PBE+D4 gives GaAlN2 (space group No. 156) (ordered, space group P3m1, 17% unlike pairs) (remark: doubtful: it includes the strain energy of another functional's geometry) a configurational energy relative to the ordered P3m1 structure containing 33% unlike pairs of -1.642 meV/atom.